Calculated properties

bare Rh(111), surface Rh atom (bonded to 9 Rh, and to C of the adsorbate; 0.2 Å above the adsorbate-free surface's top heavy atom) beside reacted Cr(CO)6 (split into C4CrO4 (on Rh) and 2 × CO (on Rh)), coverage 1.01 per nm² | r2SCAN ΔSCF on r2SCAN+rVV10 geometries (remark: its lab check passed, but had no case like this; other products may be lower) | Rh 3d5/2 core-level binding energy relative to EF (calibrated against one experimental peak) 307.69 eV | Rh 3d5/2 relative binding energy (substrate line set to zero) 0.47 eV | initial-state contribution to the Rh 3d5/2 core-level shift relative to the substrate peak 0.07 eV | relaxation contribution to the Rh 3d5/2 chemical shift with respect to the substrate peak 0.40 eV
bare iridium (111) substrate, band of the skeletal bend at N bonded to two C and two Ir (mixed with the antisymmetric Ir-N stretch of N bonded to two C and two Ir; skeletal bend at Ir bonded to 9 Ir and N; the 2nd highest in wavenumber of 3 such; one mode per cell) at the reacting site before the step SiMe3* → SiMe2* + Me* (earlier: SiMe3(NMe2) dissociates at its bond to NMe2), lateral cell size 1.0 nm² | rev-vdW-DF2 (remark: not checked against measurements) | infrared intensity per cell for polarization perpendicular to the surface 0.0 km/mol
polar orthorhombic (Pca21) HfO2 with Y on 6.25% of the cation sites and H on 3.12% of the anion sites, stress-free, one quasi-random Hf30Y2O62H2 cell, uniform polarization reversal with the polar and spacer layers swapping roles | PBEsol (remark: not checked against measurements; another path to the same state is lower) | polarization reversal barrier 97.2 meV per formula unit
amorphous mixed oxide of indium, gallium and zinc in the atomic proportions 4:1:1, O atom (bonded to 3 In and 1 Ga; 2.82 Å from the defect) at an O vacancy with one H 3.2 Å away (charge -1; as H on metal; the missing O was bonded to 2 In, 1 Ga and 1 Zn; the metals nearest to the vacant site are Ga at 1.5 Å, In at 1.9 Å, In at 2.1 Å, Ga at 3.7 Å and In at 3.8 Å) | r2SCAN (remark: such values missed their lab check; a learned potential made the glass; it may ionize in a larger cell; metals trap two of the electrons, and in HSE06 such forms are almost never as stable as charge +1; includes a lasting rearrangement of the glass) | oxygen-17 quadrupolar coupling C_Q -2.40 MHz | electric field gradient asymmetry parameter 0.28
tetragonal iridium oxide in P42/mnm, No. 136, V_Ir–B complex, 3 O around B, vacancy creation plus B insertion, α-boron and elemental Ir reservoirs | r2SCAN (remark: not checked against measurements) | solution energy E_sol excluding zero-point energy -1.46 eV
monoclinic BiSbTe3 in P2/m, No. 10, Ca on the Sb site, chemically ordered alloy | DD-RSH-CAM (remark: this method missed its lab check) | max. stable charge state q 0.00 e | lowest charge state that is stable -1 e
monoclinic (P21/c) Hf0.5Zr0.5O2 with uncompensated vacancies on 3.12% of the O sites, clamped to the polar phase's (111) plane at 0% biaxial strain, in its own lowest orientation, one quasi-random Hf16Zr16O62 cell | LDA (remark: not checked against measurements; the monoclinic phase is strongly distorted) | intermediate pseudocubic lattice parameter 5.135 Å
GaAs (F-43m) at a substitutional Sn doping level of 3.4×10²⁰ cm⁻³ (As-site dopant fraction x = 1.56%), neutral dopants in a periodic supercell, undoped r2SCAN lattice parameters, without SOC | LAK on r2SCAN geometries (remark: not checked against measurements; its carriers are neither clearly free nor bound) | conduction-band shift ΔEc relative to the undoped crystal, aligned at the host cores 0.031 eV | fraction of spectral weight preserved at the conduction band edge 95 % | Sn character of the CBM 0.2 %